Compound	Space group	Case	Theory	Remark	Result	measured
Ti3W2O12	Pbcn	-	r2SCAN	-	total magnetic moment per atom 0.00 Bohr magnetons per atom	-
VFe4Co	P3m1	(10-12) surface	r2SCAN	-	specific surface energy 2.80 J/m2	-
t-lanthanum vanadate	-	-	r2SCAN	-	mass density 4.63 g cm⁻³; signed distance to the hull of all other phases (positive above) -172 meV per atom; energy of cohesion 6.60 eV atom⁻¹	-
Ni9O10	P-1	-	r2SCAN+U	-	K_0 189 GPa	-
Pu2Si3	Fmmm	-	r2SCAN	-	ΔH_f -0.53 eV atom⁻¹	-
Al2SnTe	I-42d	-	HSE06	-	κ_lat (a axis, 300 K, HSE06 BTE) 19.06 W/(m K); lattice thermal conductivity along the b axis at 300 K from the Boltzmann transport equation with HSE06 19.06 W/(m K); lattice part of the thermal conductivity parallel to c at 300 K (Boltzmann transport theory, HSE06 hybrid DFT) 16.45 W/(m K); thermal-conductivity-weighted median phonon mean free path at 300 K from HSE06 BTE calculations 265.6 nm; HSE06-BTE average κ_lat at 300 K with no isotope scattering 19.31 W/(m K); fractional four-phonon scattering rate Γ_4/Γ_tot of heat-carrying phonons at 300 K from the HSE06 Boltzmann transport equation (BTE) 13.0 %	-
Pd13Ge2	C2/m	-	r2SCAN	-	ΔH_f -0.20 eV atom⁻¹	-
Pd21Ge8	I4_1/a	-	r2SCAN+rVV10	-	K_0 180 GPa	-
U2Ga3Al	P6_3/mmc	-	r2SCAN	-	ΔH_f -0.34 eV atom⁻¹	-
Sc3Ir2In3	P-62m	-	r2SCAN	-	calculated band gap 0.00 eV	-
sodium hexahydroxogermanate (Na2Ge(OH)6)	P-3	-	r2SCAN+rVV10	-	K_0 36 GPa	-
MgAl2O4 spinel	Fd-3m	-	r2SCAN	-	mean linear thermal expansion coefficient at 300 K within the full quasi-harmonic approximation (r2SCAN) 5.8 10⁻⁶/K; fraction of the positive contribution to thermal expansion canceled by modes with negative Grüneisen parameters at 300 K (r2SCAN) 2 %	linear thermal expansion coefficient 7.45 10⁻⁶/K
Ag5Te3	I4/mcm	(301) surface	r2SCAN+rVV10	perhaps lowered by a distortion	specific surface energy 0.44 J/m2	-
PaAs2	P4/nmm	-	rev-vdW-DF2	-	ΔH_f -0.95 eV atom⁻¹	-
Y2TeSe2	Immm	-	r2SCAN+rVV10	-	modulus of rigidity (G) 24 GPa; tensile modulus 61 GPa	-
PrMo2Si2C	P4/mmm	-	isotropic Eliashberg theory in r2SCAN	-	isotropic Eliashberg T_c (r2SCAN, SOC-corrected where applicable) 7.7 K	-
Zr2Ge	I4/mcm	(332) surface	PBEsol	-	work function φ 3.99 eV	-
zircon-type cerium(IV) silicate	-	-	HSE06	-	calculated band gap 3.24 eV	-
BaHoAgSe3	Cmcm	-	r2SCAN+rVV10	-	mass density 6.78 g cm⁻³; signed distance to the hull of all other phases (positive above) -23 meV per atom	-
K5NaNi5(P2O7)4	P1	-	r2SCAN+U	-	K_0 53 GPa	-
Sc4AsSe2	Cmcm	-	r2SCAN, from the optical spectrum	-	Drude plasma frequency 2.13 eV	-
Zr4NbC4	I4/m	-	r2SCAN	-	ΔH_f -0.85 eV atom⁻¹	-
SnNb2O6	C2/c	-	HSE06	-	calculated min. direct gap 2.63 eV	-
Ba2CoGe2O7	P-42_1m	-	r2SCAN+U	-	K_0 83 GPa	-
MoNi2Rh	Pmm2	-	r2SCAN	-	volume per atom 12.5 A^3/atom	-
3R-calcium disilicide	-	-	optB86b-vdW	-	ΔH_f -0.43 eV atom⁻¹	CaSi2 (C12, R-3m): formation enthalpy -151 kJ/mol (298 K)
Sc4SbTe3	I4/mmm	-	r2SCAN+D4	-	K_0 69 GPa	-
SrZnSe2	Pmn2_1	(101) facet	r2SCAN+rVV10	may be polar	specific surface energy 0.59 J/m2	-
Ti4CoBi2	I4/mcm	-	r2SCAN	the magnetic order is undecided	maximum local magnetic moment 0.40 μ_B; μ_0M 0.00 T; magnitude of the spin polarization at the Fermi level 0.00 %; FM stabilisation energy against the most favourable competing order -4 meV per magnetic atom	-
zincblende beryllium telluride	-	-	r2SCAN	-	volume per atom 22.8 A^3/atom	-
AgMg2GaS4	I-42m	-	Boltzmann equation in r2SCAN	-	relative coherence contribution to the lattice thermal conductivity at 300 K (BTE, r2SCAN) 4.66 %; κ_ph anisotropy ratio (max/min, 300 K, r2SCAN-BTE) 1.20; worst-direction phonon thermal conductivity k_ph at 300 K (Boltzmann transport, r2SCAN) 2.99 W/(m K); mean phonon Γ/ω at 300 K (r2SCAN BTE) 2.00 %; average κ_L at 300 K (BTE, r2SCAN) 3.38 W/(m K)	-
ZnIn2GeN4	I-42m	-	AMSET without the carriers' screening of phonons (r2SCAN's bands fitted to HSE06's, with spin-orbit coupling)	-	μ_p at 600 K from AMSET 13 cm² V⁻¹ s⁻¹; maximum p-type power factor at 600 K from AMSET 21.0 μW/(cm K²); p-type Seebeck coefficient S (10¹⁹ cm⁻³, 600 K, AMSET) 487 μV K⁻¹; p-type zT_max at 600 K for an assumed κ_lat 0.74; second-best-axis μ_p at 600 K computed with AMSET 12 cm² V⁻¹ s⁻¹; intrinsic hole–polar-phonon scattering rate at 600 K 120.0 per ps	-